Calculated properties

Formula & Space group & Case & expt. & Theory & Result \\
\hline
VMg$_{2}$O$_{3}$ & I4/mmm & temperature: 300 & - & Boltzmann equation in r²SCAN & mean relative spectral width of the phonon modes at 300 K from Boltzmann transport theory at the r²SCAN level 0.80 %; wave-like tunneling fraction of the lattice thermal conductivity at 300 K from the Boltzmann transport equation with r2SCAN 1.22 % \\
MnB4 & Pnnm & - & - & Meep, on r²SCAN & extinction ratio of the wire grid at 365 nm 38.9 dB; 365 nm transmittance as a wire-grid polarizer 62 % \\
Al$_{2}$Zr$_{3}$SiC$_{5}$ & P6$_{3}$mc & - & - & r²SCAN+rVV10 & mean atomic volume 12.1 A^3/atom \\
Si3Te2O12 & R-3 & (2-1-13) surface & - & r2SCAN meta-GGA & surface energy 1.25 J m-2 \\
bixbyite alumina & - & - & Al2O3 (phase not stated): density 3.99 g/cm³ (theoretical density), cohesive energy 3077 kJ/mol (298 K, atomisation enthalpy at 25 C, from thermochemical cycle) & r2SCAN meta-GGA & density ρ 3.86 g/cc; E$_{compound}$ − E$_{competing}$ phases 40 meV/atom; energy of cohesion 6.41 eV per atom \\
HfSc$_{3}$N$_{4}$ & I4/mmm & - & - & r2SCAN meta-GGA & density ρ 6.74 g/cc; E$_{compound}$ − E$_{competing}$ phases -5 meV/atom; energy of cohesion 6.88 eV per atom; total DOS at the Fermi energy 0.15 per eV per atom \\
SnHgNaRbTe$_{4}$ & I$\bar{4}$ & - & - & r2SCAN meta-GGA & ε$_{∞}$ (r2SCAN) 6.69 \\
Ni$_{6}$Mg$_{4}$Ge$_{2}$AsO$_{16}$(2 0 $\bar{3}$) slab & C2/m & - & - & r2SCAN meta-GGA & surface energy 1.15 J m-2 \\